HfNb2Ga2 (P4/mbm), (100) surface, 14.0 Å film by r2SCAN -> average nearest-neighbor distance 2.626 Å, film thickness (nucleus to nucleus) 12.62 Å, shortest nearest-neighbor distance 2.506 Å
trigonal PdPt2Se6 (P-31m) by PBEsol (remark: doubtful: it includes the strain energy of another functional's geometry) -> ΔH_f -0.38 eV/atom
monoclinic Fe2GeSc2Si3Zr2 (Cm) by PBEsol -> DOS within ~0.4 eV of E_F 0.699 states/eV per atom, mixing energy relative to ScZrFeGe2 and ScZrFeSi2 in the C2/m structure 16.56 meV/atom
In2Se (Cmcm), (001) surface, 9.0 Å film by HSE06 (remark: doubtful: it includes the strain energy of another functional's geometry) -> surface energy per unit area 0.25 J/m²